Calculated properties

formula; system; method; remark; result
single N-for-O substitution in an amorphous oxide with cation composition In:Ga:Zn = 1:1:2; in place of an O atom that was bonded to Zn at 1.92 and 1.95 Å and In at 2.11 Å, Fermi level at the bottom of the conduction band, with 1/2 N2 and 1/2 O2 as references; r2SCAN; "a learned potential made the glass; not checked against measurements, and a related check on crystals missed; a single hole may be bound too weakly; one site in one model"; defect formation energy, q = 0 4.58 eV
cyclo[C(CH2CH3)(O)CHCHCHCHCH]* on Mo(110); -; RPBE//rev-vdW-DF2; the same calculation in rev-vdW-DF2 missed its lab check; formation energy w.r.t. CH4(g) + H2O(g) + H2(g) 8.12 eV
CH3CHC adsorbed on Si-terminated Mo3Si(110); -; rev-vdW-DF2; this method missed its lab check; formation energy with CH4(g) and H2(g) as reference states 2.59 eV
N on O's site in amorphous InGaZnO4 of low density (5.24 g/cm³); at an O site originally bonded to Ga at 1.83 Å, Zn at 1.98 Å, In at 2.05 Å, Fermi level at the conduction band minimum, against ½N2 and ½O2; HISS; "a learned potential made the glass; not checked against measurements, and a related check on crystals missed; one site in one model"; "defect formation energy, q = +1 7.30 eV; defect formation energy, q = -1 3.54 eV"
SiF(CH3)2/Pt(111) adsorption system; -; optB88-vdW//rev-vdW-DF2; the same calculation in rev-vdW-DF2 missed its lab check; formation energy (gas-phase reference states: CH4, SiH4, HF, H2) -2.50 eV
SiH2OC(CF3)(CHC(CF3)(O)) on Ir(211); -; optB88-vdW//rev-vdW-DF2; "the same calculation in rev-vdW-DF2 missed its lab check; a pose with a barely broken bond is lower; some starts fell apart, so it may be short-lived"; formation energy with gas-phase H2O, CH4, SiH4, HF and H2 molecules as reference 5.58 eV
interstitial F in a non-crystalline In-Ga-Zn mixed oxide (In:Ga:Zn = 3:1:2 by moles of metal); at a site where it rests at charge -1 as a fluoride ion, with F bonded to Ga at 2.06 Å, In at 2.07 Å, Zn at 2.35 Å, Fermi level at the conduction band minimum, against ½F2; DD-PBE0; "a learned potential made the glass; not checked against measurements; one site in one model"; defect formation energy, q = -1 -3.12 eV
an O vacancy near the interface of SiO2 on Si3N4; 1.5 Å into the amorphous SiO2 from interface 1, at a site bonded to 2 Si, Fermi level at the VBM of amorphous Si3N4, against O2 molecules; HISS; "one site in one model; not converged with the cell's size; not checked against measurements"; formation energy (q = +2) 4.39 eV
N_O defect in a-Ga-Zn-O (Ga/Zn = 1/2); O site with Zn nearest neighbors at 1.95, 1.97, 2.00 and 2.02 Å before doping, EC − EF = 0, energies referred to ½N2 and ½O2; HSE06; "a learned potential made the glass; not checked against measurements, and a related check on crystals missed; one site in one model"; "defect formation energy, q = +1 5.76 eV; defect formation energy, q = -1 3.74 eV"
CH3N(CH2)CH3(ads) on RuAl(100) with Al termination; -; rev-vdW-DF2; this method missed its lab check; formation energy w.r.t. CH4(g) + NH3(g) + H2(g) 1.77 eV
Si2 on the silicon-terminated PtSi(011) surface, Miller index referred to axes b < a < c; -; RPBE//rev-vdW-DF2; the same calculation in rev-vdW-DF2 missed its lab check; formation energy with SiH4(g) and H2(g) as reference states 0.36 eV
CH2CH adsorbed on Al-terminated θ-CuAl2(001); -; rev-vdW-DF2; this method missed its lab check; formation energy with CH4(g) and H2(g) as reference states 1.34 eV
interstitial O in a non-crystalline In-Ga-Zn mixed oxide (In:Ga:Zn = 5:1:6 by moles of metal); at a site where it rests at charge 0 as a peroxide ion, with O bonded to In at 2.20 Å, In at 2.28 Å, In at 2.55 Å, and O bonded to In at 2.23 Å, In at 2.28 Å, Zn at 2.40 Å, Fermi level at the conduction band minimum, against ½O2; HISS; "a learned potential made the glass; not checked against measurements, and a related check on crystals missed; one site in one model; includes a lasting rearrangement of the glass"; defect formation energy, q = -2 -1.71 eV
an O vacancy near the interface of amorphous Al2O3 on amorphous SiO2; 2.1 Å into the amorphous Al2O3 from interface 2, at a site bonded to 3 Al, Fermi level at the VBM of amorphous Al2O3, against O2 molecules; r2SCAN; "one site in one model; includes a wider rearrangement of the stack; not checked against measurements"; formation energy (q = +1) 4.13 eV
interstitial O2 in a-InGaZnO with In:Ga:Zn = 4:2:3; averaged over sites adjacent to voids, EF at the CBM, relative to O2 gas; r2SCAN; "a learned potential made the glass; not checked against measurements, and a related check on crystals missed; without dispersion"; "defect formation energy, q = -1 0.34 eV; defect formation energy, q = -2 0.20 eV; defect formation energy, q = 0 0.85 eV"
interstitial O in amorphous In-Zn oxide (In:Zn = 1:1); at a site where it rests at charge 0 as a peroxide ion, with O bonded to Zn at 2.04 Å, In at 2.21 Å, Zn at 2.27 Å, and O bonded to Zn at 2.07 Å, In at 2.17 Å, Zn at 2.28 Å, Fermi level at the conduction band minimum, against ½O2; HSE06; "a learned potential made the glass; not checked against measurements, and a related check on crystals missed; one site in one model"; "defect formation energy, q = 0 0.65 eV; defect formation energy, q = -2 -0.29 eV"